cubic Y2O3 (Ia-3, no. 206), hydrogen-hydrogen pair (H_i–H_i), charge +1, spin 1/2, about C1 symmetry, nucleus: O with 4 Y at 2.21 to 2.33 Å, 2.55 Å from the atom with the most spin / HSE06 (remark: this charge is never the stable one) / smallest-magnitude principal value of the ¹⁷O hyperfine tensor: -2.99 MHz / intermediate-magnitude principal value of the ¹⁷O hyperfine tensor: -3.07 MHz / largest-magnitude principal value of the ¹⁷O hyperfine tensor: -29.0 MHz / core-polarization contribution to the ¹⁷O isotropic hyperfine coupling constant: 7.19 MHz
m-HfO2, tantalum-carbon pair (Ta_Hf–C_O), charge +2, spin 1/2, on the O site with 3 Hf at a mean 2.08 Å, about C1 symmetry, nucleus: O with 1 Ta at 2.01 Å and 2 Hf at 2.11 to 2.20 Å, 2.6 Å from the atom with the most spin / HSE06 / smallest-magnitude principal value of the ¹⁷O hyperfine tensor: -5.08 MHz / intermediate-magnitude principal value of the ¹⁷O hyperfine tensor: -5.39 MHz / largest-magnitude principal value of the ¹⁷O hyperfine tensor: -31.3 MHz / core-polarization contribution to the ¹⁷O isotropic hyperfine coupling constant: 7.04 MHz
monoclinic ZrO2, strontium-chlorine pair (Sr_Zr–Cl_O), charge -2, spin 1/2, on the O site with 3 Zr at a mean 2.09 Å, about C1 symmetry, nucleus: O with 4 Zr at 2.11 to 2.40 Å, 2.14 Å from the atom with the most spin / HSE06 / smallest-magnitude principal value of the ¹⁷O hyperfine tensor: 6.64 MHz / intermediate-magnitude principal value of the ¹⁷O hyperfine tensor: -9.13 MHz / largest-magnitude principal value of the ¹⁷O hyperfine tensor: 10.1 MHz / core-polarization contribution to the ¹⁷O isotropic hyperfine coupling constant: 1.98 MHz
α-quartz SiO2, germanium-gallium pair (Ge_Si–Ga_Si), charge +1, spin 1, about C1 symmetry, nucleus: O with 2 Si at 1.59 to 1.64 Å, 4.09 Å from the atom with the most spin / HSE06 / smallest-magnitude principal value of the ¹⁷O hyperfine tensor: 2.12 MHz / intermediate-magnitude principal value of the ¹⁷O hyperfine tensor: 2.17 MHz / largest-magnitude principal value of the ¹⁷O hyperfine tensor: -23.2 MHz / core-polarization contribution to the ¹⁷O isotropic hyperfine coupling constant: 6.93 MHz
rutile TiO2, rhodium dopant on a titanium site (Rh_Ti), charge +2, spin 3/2, about C2 symmetry, nucleus: O with 1 Rh at 1.82 Å and 2 Ti at 2.19 to 2.20 Å, 1.82 Å from the atom with the most spin, mean of 2 alike / HSE06 (remark: the ground state is unsure) / smallest-magnitude principal value of the ¹⁷O hyperfine tensor: -6.04 MHz / intermediate-magnitude principal value of the ¹⁷O hyperfine tensor: 19.2 MHz / largest-magnitude principal value of the ¹⁷O hyperfine tensor: -59.1 MHz / core-polarization contribution to the ¹⁷O isotropic hyperfine coupling constant: 29.6 MHz
MgO, nitrogen-gallium pair (N_O–Ga_Mg), charge +1, spin 1/2, about C2v symmetry, nucleus: O with 6 Mg at 2.08 to 2.12 Å, 3.01 Å from the atom with the most spin, mean of 2 alike / HSE06 / smallest-magnitude principal value of the ¹⁷O hyperfine tensor: 1.20 MHz / intermediate-magnitude principal value of the ¹⁷O hyperfine tensor: 1.52 MHz / largest-magnitude principal value of the ¹⁷O hyperfine tensor: 1.61 MHz / core-polarization contribution to the ¹⁷O isotropic hyperfine coupling constant: -0.15 MHz
α-Al2O3 (R-3c, no. 167), scandium dopant on an aluminum site (Sc_Al), charge +1, spin 1/2, about C1 symmetry, nucleus: O with 3 Al at 1.86 to 2.01 Å, with the most spin / HSE06 / smallest-magnitude principal value of the ¹⁷O hyperfine tensor: 49.8 MHz / intermediate-magnitude principal value of the ¹⁷O hyperfine tensor: 50.2 MHz / largest-magnitude principal value of the ¹⁷O hyperfine tensor: -241 MHz / core-polarization contribution to the ¹⁷O isotropic hyperfine coupling constant: 81.5 MHz